First-principles data

hydroxylated monoclinic ZrO2(001) surface (7.5 bridging OH/nm²), surface Zr atom (bonded to 6 O; 1.2 Å below the surface's top heavy atom; one of 4 alike)
functional: r2SCAN ΔSCF on r2SCAN+rVV10 geometries
remark: its lab check passed, but had no case like this; its calibration, in a metal, may not carry over; less sure for a transition metal in a compound
Zr 3d5/2 ionization potential (IP, relative to vacuum, aligned to one experimental line): 186.58 eV